{"compound": "a Si dangling bond (backed by two Ge and one O) near the interface of HfO2/SiO2 on Si0.75Ge0.25(001) strained to Si", "system": "0.4 Å into the Si0.75Ge0.25 from interface 4, the lower (001) face of Si0.75Ge0.25 against SiO2, total charge 0, reaction: among the atoms of Si• + H2S, a step that breaks Hf-S and forms Si-S and Hf-H", "method": "LC-ωPBE", "remark": "one path at one site in one model; not checked against measurements", "reaction energy (final less initial state) [eV]": 0.60}
{"compound": "SiO2/Si(001) interface (model 2)", "system": "Si dangling bond (backed by three Si, a model of the Pb1 centre) near the interface, 1.1 Å into the Si from interface 2, total charge 0, reaction: Si-H → H in one of that atom's back bonds", "method": "HSE06", "remark": "one path at one site in one model; the bonds that change differ from those named; an end point may not be fully relaxed; this method missed its lab check", "reaction energy (final less initial state) [eV]": 1.46}
{"compound": "oxygen vacancy near the a-HfO2/a-InGa3Zn2O8 interface", "system": "5.5 Å into the amorphous HfO2 from interface 2, total charge 0, reaction: the O vacancy + H2 → 2 H on its cations", "method": "HISS", "remark": "one path at one site in one model; the start was held apart, and is no minimum; the H2 is bound to the site; may include a change elsewhere in the stack; the path dips below its start; not checked against measurements", "reaction energy (final less initial state) [eV]": -2.45}
{"compound": "oxygen vacancy near the a-HfO2/a-SiO2 interface", "system": "0.6 Å into the amorphous HfO2 from interface 2, total charge +1, reaction: H in the O vacancy → the vacancy + H on a nearby anion", "method": "HISS", "remark": "one path at one site in one model; an end point may not be fully relaxed; the path dips below its start; the products have a lower arrangement; not checked against measurements", "reaction energy (final less initial state) [eV]": 2.11}
{"compound": "oxygen vacancy near the a-Al2O3/a-SiO2 interface", "system": "6.1 Å into the amorphous SiO2 from interface 1, total charge 0, reaction: among the atoms of Si-Si + H2, a step that breaks H-H and forms Si-H and Si-H", "method": "HISS", "remark": "one path at one site in one model; may include a change elsewhere in the stack; not checked against measurements", "reaction energy (final less initial state) [eV]": -3.25}
{"compound": "a regular Al-O bond near the interface of amorphous Al2O3 on amorphous In3GaZn2O8", "system": "2.8 Å into the amorphous Al2O3 from interface 2, total charge 0, reaction: among the atoms of Al-O + HF, a step that breaks O-Al, Al-O, Al-O and O-H and forms Al-O, Al-O and O-H", "method": "HISS", "remark": "one path at one site in one model; not checked against measurements", "reaction energy (final less initial state) [eV]": -0.61}
{"compound": "V_O near the Si4O5N2/Si(001) interface", "system": "4.7 Å into the amorphous Si4O5N2 from interface 1, total charge 0, reaction: among the atoms of Si-Si + H2O, a step that breaks O-H and forms Si-H", "method": "HISS", "remark": "one path at one site in one model; may include a change elsewhere in the stack; not checked against measurements", "reaction energy (final less initial state) [eV]": -3.71}
{"compound": "a Ge dangling bond (backed by two Ge and one O) near the interface of Al2O3 on Ge(001)", "system": "0.3 Å into the Ge from interface 2, the lower (001) face of Ge against Al2O3, total charge +1, reaction: Ge-H → bare Ge + H in a nearby bond", "method": "HSE06", "remark": "one path at one site in one model; a carrier stays in the bands, so the reacting atoms have another charge; not checked against measurements", "reaction energy (final less initial state) [eV]": 1.46}
{"compound": "a regular Si-O bond near the interface of orthorhombic Hf0.5Zr0.5O2(100) on amorphous SiO2", "system": "0.6 Å into the amorphous SiO2 from interface 1, total charge 0, reaction: among the atoms of Si-O + H2O, a step that breaks Hf-O, Hf-O and O-H and forms Hf-O and O-H", "method": "RPBE", "remark": "one path at one site in one model; not checked against measurements", "reaction energy (final less initial state) [eV]": 1.55}
{"compound": "As dangling-bond centre with one As, one Ga and one In neighbour near the interface of Al2O3 and As-terminated In0.5Ga0.5As(001)", "system": "1.3 Å into the In0.5Ga0.5As from interface 1, the upper As-terminated (001) face of In0.5Ga0.5As against Al2O3, total charge 0, reaction: As-H + HF → As-F + H2", "method": "RPBE", "remark": "one path at one site in one model; an end point may not be fully relaxed; the path dips below its start; not checked against measurements", "reaction energy (final less initial state) [eV]": 0.11}
{"compound": "SiO2 on Si0.75Ge0.25(001) strained to Si", "system": "Si dangling bond (backed by two Si and one Ge, a model of the Pb1 centre) near the interface, 1.0 Å into the Si0.75Ge0.25 from interface 1, total charge 0, reaction: Si• + HCl → Si-Cl + H", "method": "LC-ωPBE", "remark": "one path at one site in one model; not checked against measurements", "reaction energy (final less initial state) [eV]": 1.21}
{"compound": "a regular O atom near the interface of amorphous Al2O3 on amorphous InGaZn4O7", "system": "1.3 Å into the amorphous Al2O3 from interface 2, total charge +1, reaction: O-H → H on another O, sought towards the channel's middle", "method": "HSE06", "remark": "one path at one site in one model; the reactants have a lower arrangement; the products have a lower arrangement; not checked against measurements", "reaction energy (final less initial state) [eV]": -0.09}